Simulation summary

With PBEsol, we obtain for Mg migration in bulk Ru (remark: the same calculation in r2SCAN missed its lab check) a relative stability of substitutional Mg (energy above the lowest-energy Mg state there) of 0.00 eV and an energy of the Mg_Ru–V_Ru pair relative to the most stable Mg state there of 2.73 eV. Calculations on migration of Mg atoms along the symmetric Σ7 [-111] tilt grain boundary on the (321) plane in fcc Al with r²SCAN (remark: this method missed its lab check) yield a relative stability of substitutional Mg (energy above the lowest-energy Mg state there) of 0.00 eV, an energy of the Mg_Al–V_Al pair relative to the most stable Mg state there of 0.23 eV and an E(Mg interstitial or interstitialcy) − E(most stable Mg state there) of 0.38 eV. With r²SCAN, we obtain for Mg transport along the coincidence interface of Rh(111) with SiO2(0001) (α-quartz, O-terminated) (13:4 coincidence cell, rotation angle 13.9°, SiO2 strained by -1.5% and -1.5%) (remark: this method missed its lab check; an idealized interface; a lower state lies just beyond the searched zone) a relative stability of substitutional Mg (energy above the lowest-energy Mg state there) of 0.00 eV.